| Compound | Symmetry | System | Functional | Remark | RPBE ΔΔE_ads (Cl − OH) [eV] |
|---|---|---|---|---|---|
| Mg3BeGa5 | #150 | slab: large | RPBE | −0.51 eV on another face | -0.21 |